Computed values

According to r²SCAN, the (100) facet of Cd7HgAg16Si8S32 (Cm, No. 8) has a surface energy of 0.23 J/m².

According to HSE06, the magnesium gallium aluminum oxide MgGaAlO4 (P4122, No. 91) has a net magnetic moment of 0.00 μB per atom.